BaCaSn (001) (space group Pnma) (9.6 Å thick film) was studied in HSE, where its surface energy equals 0.6 J/m².
Within HSE, a neutral vacant Sc site (Va_Sc) in Sc2CoAl3 (space group P63/mmc) (36-atom host supercell) is found to have a density of states within about 0.4 eV of the Fermi level of 0.391 states/eV per atom.
A 2D slab of Sb2SSe2 (space group R-3m) (layer number N = 1) was studied in r2SCAN+D4, where its cleavage energy equals 0.3 J/m².
Ni2Au3CuSn6 (space group P-31m) was studied in HSE, where its calculated band gap equals 0.0 eV.